Relaxed structures from a DFT study of Ru(EtCp)(dmpd) adsorbed on Ru(10-15) precovered with 5.9 NH per nm²

They can include metastable forms and reference structures, such as a clean host or a free molecule. Learned potentials proposed many of the starting structures, and made any amorphous part.

A slab (C14H30N10Ru101), relaxed in rev-vdW-DF2 with the first 50 atoms held:
155
Lattice="14.2115 0 0 -6.4626 11.9131 0 0 0 30" pbc="T T F"
Ru 7.378 0.919 6
Ru 6.086 3.301 6
Ru 4.793 5.684 6
Ru 3.501 8.067 6
Ru 2.208 10.449 6
Ru 0.273 0.148 6.134
Ru -1.02 2.53 6.134
Ru -2.312 4.913 6.134
Ru -3.605 7.296 6.134
Ru -4.897 9.678 6.134
Ru 4.793 1.058 6.803
Ru 3.501 3.441 6.803
Ru 2.208 5.824 6.803
Ru 0.916 8.206 6.803
Ru -0.377 10.589 6.803
Ru 11.899 0.287 6.937
Ru 10.607 2.67 6.937
Ru 9.314 5.053 6.937
Ru 8.022 7.435 6.937
Ru 6.729 9.818 6.937
Ru 2.208 1.198 7.607
Ru 0.916 3.581 7.607
Ru -0.377 5.963 7.607
Ru -1.669 8.346 7.607
Ru -2.962 10.729 7.607
Ru 9.314 0.427 7.741
Ru 8.022 2.81 7.741
Ru 6.729 5.192 7.741
Ru 5.437 7.575 7.741
Ru 4.144 9.957 7.741
Ru -0.377 1.338 8.411
Ru -1.669 3.72 8.411
Ru -2.962 6.103 8.411
Ru -4.254 8.485 8.411
Ru -5.547 10.868 8.411
Ru 6.729 0.567 8.544
Ru 5.437 2.949 8.544
Ru 4.144 5.332 8.544
Ru 2.852 7.714 8.544
Ru 1.559 10.097 8.544
Ru 11.25 1.477 9.214
Ru 9.957 3.86 9.214
Ru 8.665 6.242 9.214
Ru 7.372 8.625 9.214
Ru 6.08 11.008 9.214
Ru 4.144 0.706 9.348
Ru 2.852 3.089 9.348
Ru 1.559 5.471 9.348
Ru 0.267 7.854 9.348
Ru -1.026 10.237 9.348
Ru 8.676 1.633 10.042
Ru 7.378 4.006 10.01
Ru 6.105 6.388 10.047
Ru 4.776 8.778 10.021
Ru 3.497 11.135 10.021
Ru 1.566 0.845 10.145
Ru 0.269 3.224 10.124
Ru -1.013 5.655 10.134
Ru -2.314 7.991 10.108
Ru -3.602 10.37 10.146
Ru 6.073 1.754 10.778
Ru 4.778 4.134 10.786
Ru 3.493 6.54 10.757
Ru 2.188 8.894 10.786
Ru 0.908 11.274 10.792
Ru 13.19 0.992 10.93
Ru 11.872 3.354 10.921
Ru 9.299 8.126 10.931
Ru 8.022 10.522 10.932
Ru 10.659 5.785 10.951
Ru 3.451 1.887 11.591
Ru 2.142 4.262 11.573
Ru 0.933 6.646 11.598
Ru -1.715 11.394 11.596
Ru -0.415 9.035 11.693
Ru 10.584 1.179 11.83
Ru 9.323 3.492 11.847
Ru 7.997 5.924 11.845
Ru 6.76 8.229 11.836
Ru 5.489 10.684 11.858
Ru -0.412 4.454 12.308
Ru 0.972 2.113 12.37
Ru -2.944 9.105 12.366
Ru -4.15 11.579 12.373
Ru 7.91 1.164 12.486
Ru 5.276 6.008 12.49
Ru -1.547 6.82 12.504
Ru 6.544 3.549 12.622
Ru 4.065 8.349 12.63
Ru 2.716 10.763 12.646
Ru 5.396 1.403 13.233
Ru 12.581 2.247 13.177
N 8.177 4.447 13.173
Ru 11.261 4.601 13.188
Ru 10.035 6.956 13.198
N 5.737 9.212 13.221
Ru 8.745 9.334 13.175
N 4.374 11.683 13.201
Ru 7.527 11.816 13.215
Ru 4.129 3.795 13.292
Ru 2.882 6.074 13.302
Ru 0.215 10.962 13.257
N 10.573 2.637 13.432
N 8.001 7.423 13.429
Ru 1.467 8.518 13.379
H 0.111 5.04 14.003
N 0.026 1.704 14.114
H 8.508 4.63 14.129
N 3.089 9.396 14.078
N -5.059 11.045 14.1
C -0.681 5.877 14.214
H 6.058 9.375 14.185
H 4.681 11.864 14.166
H 10.055 2.323 14.266
H 7.459 7.16 14.265
N 5.656 3.036 14.39
Ru -0.999 8.732 14.417
N 10.319 5.643 14.599
H -2.218 11.556 14.743
H -1.483 5.357 14.769
H 0.427 1.945 15.028
H 1.518 4.341 14.966
H 3.429 9.589 15.03
H -4.666 11.298 15.015
C 2.472 4.857 15.09
C -0.041 6.81 15.202
C 1.41 7.215 15.155
H -3.819 9.42 15.237
H 7.197 0.025 15.265
C -1.935 10.666 15.309
H 5.968 3.209 15.352
H 9.773 5.376 15.434
C 2.538 6.267 15.379
H 3.229 4.234 15.591
C -2.8 9.558 15.586
H 1.557 8.053 15.862
H 3.979 7.777 15.999
C -0.687 10.463 15.997
H 4.553 6.103 16.155
C 0.421 11.448 16.218
C 3.671 6.753 16.257
C -2.088 8.64 16.388
C -0.354 6.25 16.606
C -0.784 9.199 16.632
H 1.31 10.914 16.594
H 0.183 5.287 16.686
H 5.591 1.19 16.791
H -1.42 6.03 16.754
H -2.489 7.712 16.777
C 6.461 0.645 17.189
H 7.281 1.364 17.339
H 3.356 6.751 17.318
H -0.001 8.78 17.254
H 0.006 6.871 17.437
H 6.183 0.228 18.169

A slab (C14H30N10Ru101), relaxed in rev-vdW-DF2 with the first 50 atoms held:
155
Lattice="14.2115 0 0 -6.4626 11.9131 0 0 0 30" pbc="T T F"
Ru 7.378 0.919 6
Ru 6.086 3.301 6
Ru 4.793 5.684 6
Ru 3.501 8.067 6
Ru 2.208 10.449 6
Ru 0.273 0.148 6.134
Ru -1.02 2.53 6.134
Ru -2.312 4.913 6.134
Ru -3.605 7.296 6.134
Ru -4.897 9.678 6.134
Ru 4.793 1.058 6.803
Ru 3.501 3.441 6.803
Ru 2.208 5.824 6.803
Ru 0.916 8.206 6.803
Ru -0.377 10.589 6.803
Ru 11.899 0.287 6.937
Ru 10.607 2.67 6.937
Ru 9.314 5.053 6.937
Ru 8.022 7.435 6.937
Ru 6.729 9.818 6.937
Ru 2.208 1.198 7.607
Ru 0.916 3.581 7.607
Ru -0.377 5.963 7.607
Ru -1.669 8.346 7.607
Ru -2.962 10.729 7.607
Ru 9.314 0.427 7.741
Ru 8.022 2.81 7.741
Ru 6.729 5.192 7.741
Ru 5.437 7.575 7.741
Ru 4.144 9.957 7.741
Ru -0.377 1.338 8.411
Ru -1.669 3.72 8.411
Ru -2.962 6.103 8.411
Ru -4.254 8.485 8.411
Ru -5.547 10.868 8.411
Ru 6.729 0.567 8.544
Ru 5.437 2.949 8.544
Ru 4.144 5.332 8.544
Ru 2.852 7.714 8.544
Ru 1.559 10.097 8.544
Ru 11.25 1.477 9.214
Ru 9.957 3.86 9.214
Ru 8.665 6.242 9.214
Ru 7.372 8.625 9.214
Ru 6.08 11.008 9.214
Ru 4.144 0.706 9.348
Ru 2.852 3.089 9.348
Ru 1.559 5.471 9.348
Ru 0.267 7.854 9.348
Ru -1.026 10.237 9.348
Ru 8.671 1.635 10.019
Ru 7.374 3.995 9.977
Ru 6.092 6.385 10.024
Ru 4.779 8.76 10.001
Ru 3.518 11.149 10.012
Ru 1.564 0.853 10.115
Ru 0.273 3.23 10.13
Ru -1.015 5.616 10.132
Ru -2.293 7.992 10.117
Ru -3.59 10.392 10.115
Ru 6.082 1.765 10.805
Ru 4.794 4.144 10.77
Ru 3.479 6.526 10.763
Ru 2.193 8.899 10.802
Ru 0.907 11.273 10.78
Ru 13.161 0.959 10.935
Ru 11.858 3.359 10.94
Ru 10.605 5.758 10.921
Ru 9.293 8.119 10.923
Ru 8.012 10.511 10.919
Ru 3.426 1.876 11.605
Ru 2.139 4.259 11.613
Ru 0.867 6.646 11.606
Ru -0.393 9.003 11.632
Ru 10.578 1.122 11.739
Ru -1.74 11.383 11.681
Ru 9.325 3.474 11.791
Ru 5.429 10.684 11.791
Ru 8.035 5.917 11.871
Ru 6.779 8.257 11.861
Ru -2.977 9.163 12.344
Ru -4.278 11.571 12.331
Ru 0.944 2.059 12.375
Ru -0.338 4.437 12.378
Ru -1.611 6.833 12.359
Ru 8.036 1.182 12.46
Ru 5.281 6.013 12.482
Ru 4.05 8.346 12.518
Ru 2.788 10.817 12.531
Ru 6.624 3.619 12.613
Ru 12.555 2.19 13.19
Ru 4.164 3.76 13.21
N 8.315 4.423 13.23
Ru 11.308 4.585 13.2
N 5.642 9.268 13.208
Ru 0.287 10.859 13.247
Ru 7.415 11.751 13.206
Ru 5.353 1.488 13.296
Ru 2.787 6.109 13.294
Ru 10.014 7.019 13.285
Ru 8.767 9.333 13.292
N 7.891 7.352 13.375
Ru 1.729 8.675 13.401
N -1.497 11.537 13.775
N -0.001 1.572 14.101
N -1.278 3.915 14.097
N -2.528 6.326 14.081
N -5.141 11.109 14.1
H 8.611 4.585 14.201
H 7.408 7.094 14.246
N -3.743 8.754 14.198
H 5.951 9.404 14.179
N 5.704 3.152 14.374
H -2.172 11.09 14.407
H 9.842 1.297 14.576
H -0.005 8.44 14.689
H 0.328 1.784 15.05
H -0.9 4.095 15.036
H -2.162 6.53 15.019
H -4.785 11.318 15.041
H 5.455 11.42 15.005
H 0.784 5.938 15.09
C 1.809 5.565 15.193
H -3.424 8.888 15.166
Ru 1.887 10.641 15.239
H 6.035 3.384 15.317
C 2.689 7.937 15.267
C 9.425 0.712 15.398
C 2.881 6.467 15.418
H 3.677 8.41 15.398
H 1.904 4.524 15.513
C 0.412 9.037 15.537
H 7.313 1.482 15.575
H 5.019 6.542 15.775
C 8.105 0.838 15.951
H 4.288 4.935 16.029
C 4.124 6.016 16.148
C 1.682 8.675 16.121
C 5.155 11.338 16.068
H -0.41 9.335 16.202
C 3.705 11.675 16.189
H 5.317 10.29 16.38
H 12.382 1.398 16.576
H 13.563 0.081 16.799
C 12.502 0.355 16.909
C 1.555 11.874 17.073
H 4.03 6.238 17.23
C 2.828 11.235 17.219
C 1.755 8.412 17.61
H 0.685 11.739 17.71
H 1.381 7.389 17.797
H 12.239 0.302 17.976
H 2.786 8.453 17.994
H 3.1 10.53 17.999
H 1.128 9.108 18.188

A slab (C14H30N10Ru101), relaxed in rev-vdW-DF2 with the first 50 atoms held:
155
Lattice="14.2115 0 0 -6.4626 11.9131 0 0 0 30" pbc="T T F"
Ru 7.378 0.919 6
Ru 6.086 3.301 6
Ru 4.793 5.684 6
Ru 3.501 8.067 6
Ru 2.208 10.449 6
Ru 0.273 0.148 6.134
Ru -1.02 2.53 6.134
Ru -2.312 4.913 6.134
Ru -3.605 7.296 6.134
Ru -4.897 9.678 6.134
Ru 4.793 1.058 6.803
Ru 3.501 3.441 6.803
Ru 2.208 5.824 6.803
Ru 0.916 8.206 6.803
Ru -0.377 10.589 6.803
Ru 11.899 0.287 6.937
Ru 10.607 2.67 6.937
Ru 9.314 5.053 6.937
Ru 8.022 7.435 6.937
Ru 6.729 9.818 6.937
Ru 2.208 1.198 7.607
Ru 0.916 3.581 7.607
Ru -0.377 5.963 7.607
Ru -1.669 8.346 7.607
Ru -2.962 10.729 7.607
Ru 9.314 0.427 7.741
Ru 8.022 2.81 7.741
Ru 6.729 5.192 7.741
Ru 5.437 7.575 7.741
Ru 4.144 9.957 7.741
Ru -0.377 1.338 8.411
Ru -1.669 3.72 8.411
Ru -2.962 6.103 8.411
Ru -4.254 8.485 8.411
Ru -5.547 10.868 8.411
Ru 6.729 0.567 8.544
Ru 5.437 2.949 8.544
Ru 4.144 5.332 8.544
Ru 2.852 7.714 8.544
Ru 1.559 10.097 8.544
Ru 11.25 1.477 9.214
Ru 9.957 3.86 9.214
Ru 8.665 6.242 9.214
Ru 7.372 8.625 9.214
Ru 6.08 11.008 9.214
Ru 4.144 0.706 9.348
Ru 2.852 3.089 9.348
Ru 1.559 5.471 9.348
Ru 0.267 7.854 9.348
Ru -1.026 10.237 9.348
Ru 8.678 1.629 10.038
Ru 7.375 4.009 10.006
Ru 6.105 6.381 10.037
Ru 4.793 8.78 10.032
Ru 3.491 11.141 10.017
Ru 1.564 0.846 10.147
Ru 0.268 3.216 10.133
Ru -1.011 5.654 10.139
Ru -2.318 7.988 10.111
Ru -3.595 10.37 10.145
Ru 3.49 6.526 10.746
Ru 6.075 1.754 10.778
Ru 4.781 4.138 10.786
Ru 2.19 8.894 10.784
Ru 0.905 11.269 10.791
Ru 13.195 1 10.932
Ru 11.871 3.35 10.924
Ru 9.314 8.129 10.934
Ru 8.017 10.532 10.901
Ru 10.656 5.784 10.952
Ru 3.456 1.873 11.595
Ru 2.14 4.264 11.572
Ru 0.936 6.654 11.603
Ru -1.721 11.396 11.605
Ru -0.406 9.03 11.683
Ru 10.586 1.186 11.82
Ru 9.32 3.495 11.84
Ru 5.484 10.666 11.831
Ru 7.989 5.943 11.85
Ru 6.69 8.252 11.857
Ru -0.411 4.45 12.317
Ru 1.002 2.106 12.368
Ru -2.93 9.106 12.362
Ru -4.168 11.559 12.383
Ru 7.912 1.158 12.483
Ru 5.269 6.056 12.487
Ru -1.54 6.818 12.52
Ru 4.096 8.319 12.547
Ru 6.55 3.551 12.617
Ru 2.723 10.744 12.637
Ru 5.406 1.409 13.238
Ru 12.573 2.248 13.19
N 8.177 4.455 13.165
Ru 11.26 4.595 13.187
Ru 10.053 6.956 13.198
Ru 8.663 9.332 13.159
N 4.368 11.669 13.168
Ru 7.508 11.72 13.25
Ru 4.134 3.792 13.285
Ru 2.86 6.073 13.299
Ru 0.229 10.955 13.252
N 10.572 2.636 13.437
N 8.026 7.366 13.429
Ru 1.495 8.531 13.372
N 6.562 9.805 13.365
H 0.107 5.017 14.015
N 3.188 9.351 14.031
N 0.021 1.632 14.061
H 8.503 4.634 14.123
N -5.011 11.028 14.133
H 4.711 11.829 14.126
C -0.663 5.878 14.228
H 6.084 9.539 14.235
H 10.053 2.32 14.27
H 7.484 7.124 14.272
N 5.663 3.045 14.387
Ru -0.95 8.712 14.42
N 10.337 5.641 14.602
H -2.199 11.528 14.736
H -1.47 5.38 14.792
H 0.459 1.83 14.969
H 1.55 4.317 14.967
H 3.489 9.534 14.997
C 2.509 4.827 15.079
C 1.468 7.182 15.134
H -4.65 11.262 15.066
C 0.011 6.798 15.204
H -3.783 9.374 15.192
H 7.193 0.026 15.295
H 5.972 3.218 15.35
C -1.913 10.638 15.301
H 9.771 5.362 15.421
C 2.585 6.232 15.386
H 3.27 4.194 15.563
C -2.771 9.518 15.557
H 1.632 8.048 15.804
H 4.022 7.737 16.022
C -0.676 10.446 16.009
H 4.602 6.063 16.15
C 0.418 11.445 16.244
C 3.718 6.71 16.265
C -2.061 8.606 16.369
C -0.277 6.241 16.616
C -0.767 9.178 16.635
H 1.31 10.923 16.628
H 0.244 5.269 16.681
H -2.459 7.671 16.747
H 5.563 1.172 16.806
H -1.342 6.041 16.794
C 6.431 0.634 17.215
H 3.408 6.689 17.328
H 0.012 8.764 17.267
H 7.241 1.36 17.379
H 0.118 6.856 17.436
H 6.143 0.21 18.189

A slab (C14H30N10Ru101), relaxed in rev-vdW-DF2 with the first 50 atoms held:
155
Lattice="14.2115 0 0 -6.4626 11.9131 0 0 0 30" pbc="T T F"
Ru 7.378 0.919 6
Ru 6.086 3.301 6
Ru 4.793 5.684 6
Ru 3.501 8.067 6
Ru 2.208 10.449 6
Ru 0.273 0.148 6.134
Ru -1.02 2.53 6.134
Ru -2.312 4.913 6.134
Ru -3.605 7.296 6.134
Ru -4.897 9.678 6.134
Ru 4.793 1.058 6.803
Ru 3.501 3.441 6.803
Ru 2.208 5.824 6.803
Ru 0.916 8.206 6.803
Ru -0.377 10.589 6.803
Ru 11.899 0.287 6.937
Ru 10.607 2.67 6.937
Ru 9.314 5.053 6.937
Ru 8.022 7.435 6.937
Ru 6.729 9.818 6.937
Ru 2.208 1.198 7.607
Ru 0.916 3.581 7.607
Ru -0.377 5.963 7.607
Ru -1.669 8.346 7.607
Ru -2.962 10.729 7.607
Ru 9.314 0.427 7.741
Ru 8.022 2.81 7.741
Ru 6.729 5.192 7.741
Ru 5.437 7.575 7.741
Ru 4.144 9.957 7.741
Ru -0.377 1.338 8.411
Ru -1.669 3.72 8.411
Ru -2.962 6.103 8.411
Ru -4.254 8.485 8.411
Ru -5.547 10.868 8.411
Ru 6.729 0.567 8.544
Ru 5.437 2.949 8.544
Ru 4.144 5.332 8.544
Ru 2.852 7.714 8.544
Ru 1.559 10.097 8.544
Ru 11.25 1.477 9.214
Ru 9.957 3.86 9.214
Ru 8.665 6.242 9.214
Ru 7.372 8.625 9.214
Ru 6.08 11.008 9.214
Ru 4.144 0.706 9.348
Ru 2.852 3.089 9.348
Ru 1.559 5.471 9.348
Ru 0.267 7.854 9.348
Ru -1.026 10.237 9.348
Ru 8.671 1.635 10.02
Ru 7.374 3.995 9.977
Ru 6.092 6.385 10.024
Ru 4.779 8.76 10.001
Ru 3.518 11.149 10.012
Ru 1.564 0.853 10.114
Ru 0.273 3.231 10.13
Ru -1.015 5.616 10.132
Ru -2.293 7.992 10.117
Ru -3.59 10.392 10.115
Ru 6.082 1.765 10.805
Ru 4.794 4.145 10.769
Ru 3.479 6.526 10.763
Ru 2.193 8.899 10.802
Ru 0.907 11.274 10.78
Ru 13.161 0.959 10.934
Ru 11.858 3.359 10.94
Ru 10.605 5.758 10.921
Ru 9.292 8.119 10.923
Ru 8.012 10.511 10.919
Ru 3.426 1.876 11.605
Ru 2.139 4.26 11.613
Ru 0.867 6.646 11.606
Ru -0.393 9.003 11.631
Ru 10.578 1.122 11.741
Ru -1.74 11.383 11.68
Ru 9.325 3.474 11.791
Ru 5.429 10.684 11.791
Ru 8.035 5.918 11.871
Ru 6.779 8.258 11.861
Ru -2.977 9.163 12.344
Ru -4.278 11.571 12.331
Ru 0.944 2.06 12.375
Ru -0.338 4.437 12.377
Ru -1.611 6.833 12.359
Ru 8.036 1.181 12.461
Ru 5.281 6.013 12.482
Ru 4.05 8.347 12.518
Ru 2.787 10.816 12.532
Ru 6.624 3.619 12.613
Ru 12.555 2.191 13.19
Ru 4.164 3.76 13.21
N 8.315 4.423 13.23
Ru 11.308 4.585 13.2
N 5.641 9.27 13.21
Ru 0.285 10.858 13.245
Ru 7.415 11.751 13.206
Ru 5.353 1.488 13.296
Ru 2.788 6.11 13.294
Ru 10.014 7.019 13.285
Ru 8.767 9.333 13.292
N 7.891 7.352 13.375
Ru 1.728 8.674 13.402
N -1.498 11.537 13.774
N -0.001 1.572 14.1
N -1.278 3.916 14.097
N -2.528 6.326 14.081
N -5.141 11.11 14.1
H 8.611 4.585 14.201
H 7.408 7.094 14.247
N -3.743 8.754 14.197
H 5.95 9.408 14.181
N 5.704 3.152 14.373
H -2.174 11.09 14.406
H 9.775 1.323 14.589
H -0.005 8.425 14.688
H 0.329 1.787 15.049
H -0.9 4.095 15.036
H -2.162 6.53 15.018
H -4.785 11.318 15.041
H 5.425 11.471 14.998
H 0.791 5.932 15.095
C 1.817 5.562 15.195
H -3.424 8.888 15.165
Ru 1.872 10.637 15.244
H 6.037 3.384 15.315
C 2.69 7.936 15.267
C 9.373 0.725 15.41
C 2.887 6.468 15.417
H 3.676 8.415 15.399
H 1.916 4.521 15.515
C 0.407 9.023 15.538
H 7.247 1.452 15.604
H 5.026 6.551 15.77
C 8.054 0.822 15.971
H 4.301 4.941 16.025
C 4.134 6.021 16.145
C 1.678 8.668 16.122
C 5.132 11.389 16.062
H -0.418 9.316 16.202
C 3.676 11.697 16.191
H 5.317 10.347 16.379
H 12.322 1.468 16.555
H 13.528 0.174 16.787
C 12.462 0.43 16.895
C 1.528 11.849 17.087
H 4.041 6.242 17.226
C 2.815 11.234 17.223
C 1.754 8.404 17.611
H 0.664 11.692 17.729
H 1.385 7.379 17.798
H 12.2 0.38 17.962
H 2.784 8.451 17.995
H 3.105 10.528 17.996
H 1.123 9.097 18.19

A slab (C14H30N10Ru101), relaxed in rev-vdW-DF2 with the first 50 atoms held:
155
Lattice="14.2115 0 0 -6.4626 11.9131 0 0 0 30" pbc="T T F"
Ru 7.378 0.919 6
Ru 6.086 3.301 6
Ru 4.793 5.684 6
Ru 3.501 8.067 6
Ru 2.208 10.449 6
Ru 0.273 0.148 6.134
Ru -1.02 2.53 6.134
Ru -2.312 4.913 6.134
Ru -3.605 7.296 6.134
Ru -4.897 9.678 6.134
Ru 4.793 1.058 6.803
Ru 3.501 3.441 6.803
Ru 2.208 5.824 6.803
Ru 0.916 8.206 6.803
Ru -0.377 10.589 6.803
Ru 11.899 0.287 6.937
Ru 10.607 2.67 6.937
Ru 9.314 5.053 6.937
Ru 8.022 7.435 6.937
Ru 6.729 9.818 6.937
Ru 2.208 1.198 7.607
Ru 0.916 3.581 7.607
Ru -0.377 5.963 7.607
Ru -1.669 8.346 7.607
Ru -2.962 10.729 7.607
Ru 9.314 0.427 7.741
Ru 8.022 2.81 7.741
Ru 6.729 5.192 7.741
Ru 5.437 7.575 7.741
Ru 4.144 9.957 7.741
Ru -0.377 1.338 8.411
Ru -1.669 3.72 8.411
Ru -2.962 6.103 8.411
Ru -4.254 8.485 8.411
Ru -5.547 10.868 8.411
Ru 6.729 0.567 8.544
Ru 5.437 2.949 8.544
Ru 4.144 5.332 8.544
Ru 2.852 7.714 8.544
Ru 1.559 10.097 8.544
Ru 11.25 1.477 9.214
Ru 9.957 3.86 9.214
Ru 8.665 6.242 9.214
Ru 7.372 8.625 9.214
Ru 6.08 11.008 9.214
Ru 4.144 0.706 9.348
Ru 2.852 3.089 9.348
Ru 1.559 5.471 9.348
Ru 0.267 7.854 9.348
Ru -1.026 10.237 9.348
Ru 8.68 1.637 10.018
Ru 7.378 3.993 9.994
Ru 6.099 6.391 10.034
Ru 4.787 8.77 10.011
Ru 3.513 11.132 10.015
Ru 1.574 0.831 10.141
Ru 0.265 3.238 10.12
Ru -1.026 5.612 10.131
Ru -2.3 7.987 10.12
Ru -3.626 10.391 10.134
Ru 6.081 1.762 10.793
Ru 4.792 4.13 10.79
Ru 3.485 6.526 10.776
Ru 2.213 8.906 10.797
Ru 0.896 11.288 10.768
Ru 13.165 0.969 10.933
Ru 11.865 3.354 10.935
Ru 10.608 5.765 10.922
Ru 9.281 8.12 10.944
Ru 8.027 10.526 10.938
Ru 3.464 1.888 11.605
Ru 2.142 4.229 11.608
Ru 0.863 6.631 11.599
Ru -0.428 9.034 11.617
Ru -1.741 11.385 11.6
Ru 10.561 1.092 11.748
Ru 9.353 3.472 11.798
Ru 8.001 5.91 11.83
Ru 6.749 8.236 11.834
Ru 5.409 10.682 11.833
Ru 0.903 2.043 12.311
Ru -2.957 9.182 12.31
Ru -0.296 4.43 12.373
Ru -1.608 6.866 12.366
Ru -4.155 11.629 12.379
Ru 7.976 1.209 12.461
Ru 5.317 5.968 12.48
Ru 2.693 10.811 12.542
Ru 4.022 8.3 12.648
Ru 6.598 3.57 12.658
Ru 12.542 2.168 13.178
N 8.293 4.431 13.197
Ru 11.374 4.611 13.198
Ru 2.808 6.153 13.223
Ru 9.984 7.019 13.2
N 5.654 9.226 13.196
Ru 8.768 9.328 13.215
Ru 0.252 10.946 13.223
Ru 7.401 11.79 13.205
Ru 5.453 1.387 13.254
Ru 4.154 3.809 13.274
N 11.855 0.271 13.396
N 7.991 7.434 13.427
Ru 1.603 8.612 13.351
N -1.184 3.857 14.077
N -2.572 6.414 14.083
N -5.14 11.119 14.055
H 11.322 0.003 14.233
H 8.588 4.623 14.162
H 5.988 9.4 14.154
H 7.474 7.144 14.267
N 1.807 10.389 14.349
N 5.645 3.037 14.393
N 3.125 7.737 14.394
H -0.808 4.047 15.024
H -2.176 6.652 14.999
H -4.718 11.346 14.962
H 1.189 2.764 15.067
H -0.142 7.081 15.249
H 1.108 5.14 15.256
H 2.144 10.567 15.302
H 5.928 3.182 15.368
H 3.433 7.912 15.358
H 2.822 2.558 15.736
H 12.923 1.68 15.935
C 1.755 2.669 16.009
H 11.472 4.19 16.11
H 0.78 8.244 16.22
H 10.479 1.307 16.302
C 0.096 7.379 16.283
C 1.217 5.114 16.351
H 1.446 1.737 16.508
H 4.907 11.677 16.456
H -0.819 7.739 16.78
C 11.221 0.761 16.905
C 1.577 3.851 16.927
C 12.549 1.531 16.965
C 11.855 4.063 17.124
C 0.737 6.261 17.066
H 13.307 0.924 17.489
C 12.409 2.85 17.662
Ru -0.286 4.509 17.848
H 10.798 0.614 17.911
H -2.783 6.06 18.077
C -2.393 5.047 18.164
C 1.657 3.689 18.35
C 0.749 6.295 18.499
H 1.699 2.649 18.692
H 0.143 7.091 18.946
C -1.513 3.102 19.044
H 2.251 4.361 18.969
H 1.652 6.078 19.069
C -1.873 4.444 19.363
H -1.066 2.386 19.731
H -1.772 4.92 20.334

A slab (C14H30N10Ru101), relaxed in rev-vdW-DF2 with the first 50 atoms held:
155
Lattice="14.2115 0 0 -6.4626 11.9131 0 0 0 30" pbc="T T F"
Ru 7.378 0.919 6
Ru 6.086 3.302 6
Ru 4.793 5.684 6
Ru 3.501 8.067 6
Ru 2.208 10.449 6
Ru 0.273 0.148 6.134
Ru -1.02 2.53 6.134
Ru -2.312 4.913 6.134
Ru -3.605 7.296 6.134
Ru -4.897 9.678 6.134
Ru 4.793 1.058 6.804
Ru 3.501 3.441 6.804
Ru 2.208 5.824 6.804
Ru 0.916 8.206 6.804
Ru -0.377 10.589 6.804
Ru 11.899 0.288 6.937
Ru 10.607 2.67 6.937
Ru 9.314 5.053 6.937
Ru 8.022 7.435 6.937
Ru 6.729 9.818 6.937
Ru 2.208 1.198 7.607
Ru 0.916 3.581 7.607
Ru -0.377 5.963 7.607
Ru -1.669 8.346 7.607
Ru -2.962 10.728 7.607
Ru 9.314 0.427 7.741
Ru 8.022 2.81 7.741
Ru 6.729 5.192 7.741
Ru 5.437 7.575 7.741
Ru 4.144 9.958 7.741
Ru -0.377 1.338 8.41
Ru -1.669 3.72 8.41
Ru -2.962 6.103 8.41
Ru -4.254 8.485 8.41
Ru -5.547 10.868 8.41
Ru 6.729 0.567 8.544
Ru 5.437 2.949 8.544
Ru 4.144 5.332 8.544
Ru 2.852 7.714 8.544
Ru 1.559 10.097 8.544
Ru 11.25 1.477 9.214
Ru 9.957 3.86 9.214
Ru 8.665 6.242 9.214
Ru 7.372 8.625 9.214
Ru 6.08 11.008 9.214
Ru 4.144 0.706 9.348
Ru 2.852 3.089 9.348
Ru 1.559 5.471 9.348
Ru 0.267 7.854 9.348
Ru -1.026 10.237 9.348
Ru 8.68 1.638 10.02
Ru 7.378 3.993 9.994
Ru 6.098 6.391 10.034
Ru 4.786 8.769 10.012
Ru 3.512 11.131 10.015
Ru 1.574 0.83 10.141
Ru 0.264 3.238 10.12
Ru -1.027 5.611 10.131
Ru -2.3 7.986 10.12
Ru -3.626 10.391 10.134
Ru 6.08 1.762 10.793
Ru 4.791 4.13 10.79
Ru 3.484 6.526 10.776
Ru 2.212 8.906 10.797
Ru 0.896 11.289 10.769
Ru 13.166 0.968 10.932
Ru 11.864 3.356 10.937
Ru 10.609 5.764 10.923
Ru 9.28 8.119 10.943
Ru 8.027 10.524 10.936
Ru 3.462 1.888 11.604
Ru 2.141 4.228 11.607
Ru 0.863 6.629 11.597
Ru -0.429 9.035 11.614
Ru -1.741 11.384 11.599
Ru 10.56 1.089 11.747
Ru 9.355 3.474 11.798
Ru 8 5.91 11.829
Ru 6.747 8.235 11.835
Ru 5.409 10.678 11.834
Ru 0.904 2.044 12.311
Ru -2.957 9.182 12.309
Ru -0.294 4.427 12.375
Ru -1.601 6.869 12.367
Ru -4.154 11.629 12.379
Ru 7.975 1.209 12.464
Ru 5.314 5.967 12.481
Ru 2.692 10.81 12.547
Ru 6.595 3.569 12.658
Ru 4.016 8.299 12.65
Ru 12.543 2.16 13.174
N 8.291 4.43 13.195
Ru 11.379 4.616 13.205
Ru 2.803 6.151 13.223
Ru 9.988 7.016 13.196
N 5.65 9.221 13.199
Ru 8.768 9.322 13.213
Ru 0.249 10.947 13.224
Ru 7.4 11.792 13.202
Ru 5.449 1.386 13.253
Ru 4.151 3.81 13.276
N 11.849 0.264 13.392
N 7.995 7.429 13.428
Ru 1.594 8.609 13.35
N -5.14 11.108 14.048
N -1.185 3.845 14.077
N -2.563 6.425 14.085
H 8.586 4.626 14.159
H 5.98 9.392 14.159
H 4.852 11.907 14.228
H 7.479 7.138 14.269
N 5.643 3.035 14.392
N 3.11 7.735 14.397
N 1.798 10.381 14.352
H -0.768 3.982 15.006
H -2.155 6.692 14.988
H -4.729 11.327 14.964
H 8.345 1.644 15.328
H 10.806 1.946 15.346
H 1.161 3.284 15.304
H 2.127 10.55 15.309
H 5.93 3.174 15.367
H 3.423 7.924 15.356
H 0.37 1.185 15.765
H 6.442 11.475 15.857
H 8.739 3.251 15.999
C 8.823 2.166 16.176
C 10.296 1.76 16.31
C 1.479 3.518 16.332
H 2.584 3.516 16.328
H 11.753 4.321 16.289
H 10.365 0.676 16.512
H 1.168 4.545 16.582
C 0.427 1.288 16.858
H 7.241 10.242 16.862
C 6.659 11.18 16.897
H 8.257 1.931 17.092
C 11.663 3.782 17.232
C 0.968 2.521 17.343
C 11.004 2.521 17.388
H 5.713 10.96 17.416
C 13.895 0.337 17.628
Ru -1.063 2.305 18.132
C -2.086 4.219 18.509
C 0.936 2.854 18.74
H -1.551 5.144 18.713
C 11.062 2.188 18.78
H 1.14 3.909 18.959
C 13.799 0.468 19.054
H 10.643 1.288 19.229
H 1.341 2.183 19.496
C 11.745 3.238 19.489
H 6.571 11.756 19.528
H 0.478 0.583 19.671
H 11.899 3.299 20.563
